With HSE06, we obtain for interstitial carbon in galena (PbS) (remark: a lower state may be missing; spin-orbit coupling matters here, and is left out; this method missed its lab check) an E(+3/0) - E$_{VBM}$ of 0.33 eV and an E$_{CBM}$ - E(+3/0) of 0.48 eV.
Calculations on an iron substitutional on boron in cubic BN (net spin 5 μB at charge 0 and 4 μB at charge -1) with HISS (remark: such values missed their lab check) yield a photoluminescence linewidth at 0 K for recombination of a conduction-band electron with the defect in charge state 0 of 0.58 eV and a PL band width W(0 K) for hole capture by the -1 state of 0.57 eV.
With rev-vdW-DF2, we obtain for MoO(OH)Cl$_{2}$* dissociation to MoO$_{2}$Cl$_{2}$* and H* on Mo/Si-terminated t-MoSi$_{2}$(110) a TS O···H distance (bond cleavage) of 1.47 Å, an imaginary frequency of the transition state (magnitude, rigid slab) of 1054 cm^-1, a transition-state net Bader charge of the adsorbate of -1.42 e and a zero-point vibrational energy correction to the forward reaction barrier of -0.19 eV.
Calculations on an O atom (bonded to 3 Ga; 3.58 Å from the defect) at an O vacancy holding one H (charge -1; as H on metal; the missing O was bonded to 1 In and 2 Ga; nearest metals Ga at 1.7 Å, In at 1.9 Å, Ga at 2.1 Å, Ga at 3.1 Å and Ga at 3.6 Å) in amorphous In-Ga mixed oxide with a molar In-to-Ga ratio of 1:5 with r2SCAN (remark: such values missed their lab check; a learned potential made the glass; metals trap two of the electrons, and in HSE06 such forms are almost never as stable as charge +1) yield a ¹⁷O quadrupole coupling C_Q (eQV_zz/h) of 5.66 MHz and a quadrupole asymmetry parameter η of 0.82.
Calculations on a Ga atom (bonded to 4 O; to 5 O without the defect; 3.76 Å from the defect) at an O vacancy (charge +2; the missing O was bonded to 3 Ga; nearest metals Ga at 1.9 Å, Ga at 1.9 Å, Ga at 2.0 Å, Ga at 3.1 Å and Ga at 3.2 Å) in Ga$_{2}$O$_{3}$ in the amorphous phase with HSE06 on r2SCAN geometries (remark: such values missed their lab check; a learned potential made the glass) yield a ⁷¹Ga C_Q of -19.0 MHz.
Calculations on S on O's site next to Sn on Si's site in alpha-quartz SiO2 [P3221] (net spin 0 μB at charge +2 and 1 μB at charge +1, in a metastable form at charge +1) with HSE06 (remark: it has rearranged away from the named sites; one charge is never the lowest (negative U); one vibration describes it poorly; such values missed their lab check) yield a Huang–Rhys factor in charge state +2, starting from the geometry of charge state +1 of 64, an energy of the effective phonon mode at charge +2, 1D configuration coordinate for the +2/+1 transition of 21 meV, a Huang–Rhys factor in charge state +1, starting from the geometry of charge state +2 of 110, an energy of the effective phonon mode at charge +1, 1D configuration coordinate for the +2/+1 transition of 15 meV and a photoluminescence linewidth at 0 K for recombination of a conduction-band electron with the defect in charge state +2 of 0.58 eV.
With HSE06 on r2SCAN geometries, we obtain for a Zn atom (bonded to 4 O; 2.39 Å from the defect) at two interstitial H from a split H2 (charge 0; as one H on metal and a hydroxyl; the metals nearest to either H are Zn at 1.7 Å, Zn at 1.7 Å, Zn at 2.3 Å, Zn at 2.4 Å and Zn at 2.6 Å) in amorphous In-Zn oxide (In:Zn = 1:5) (remark: such values missed their lab check; a learned potential made the glass) a zinc-67 quadrupolar coupling C_Q of 19.5 MHz.
Calculations on gaseous POF2 (name: difluorooxophosphorus) with binary-encounter-Bethe (BEB) theory on G0W0 levels//ωB97X-D3(BJ) (remark: this method missed its lab check) yield a peak electron-impact total ionization cross section (TICS) of 6.26 Å².